DFT-PBEsol predicts that K2NiF4-type rubidium tetrafluorozincate has a V/N of 16.6 Å^3/atom.